DFT results

Task: estimate the DFT-r2SCAN result for Mn6ZnSiN2 (P4/mmm, no. 123).
Answer: net magnetic moment 2.00 μB/atom

Task: estimate the DFT-PBEsol result for RhNi7 (Fm-3m) (remark: doubtful).
Answer: net magnetic moment 0.63 μB/atom

Task: estimate the DFT-r2SCAN result for Mn6GaGe (P4/mmm, no. 123) ((100) biaxial strain, ε∥ = +2%, ε⊥ = 0).
Answer: net magnetic moment 0.85 μB/atom

Q: What does DFT-HSE06 give for Cu2FeAlO4 (P-3m1) (+3% biaxial strain in the (10-10) plane)?
A: The net magnetic moment is 0.12 μB/atom.